Simulation summary

* bare Ir(111), surface Ir atom (bonded to 9 Ir, and to Ru of the adsorbate; level with the adsorbate-free surface's top heavy atom; one of 2 alike) beside reacted RuCp2 (split into C10H8Ru (on Ir) and 2 × H (on Ir)), coverage 0.98 per nm²: PBEsol ΔSCF on r2SCAN+rVV10 geometries (remark: its lab check passed, but had no case like this; other products may be lower) Ir 4f7/2 core-level binding energy relative to EF (calibrated against one experimental peak) 60.38 eV, EB(Ir 4f7/2) − EB(substrate Ir 4f7/2) -0.43 eV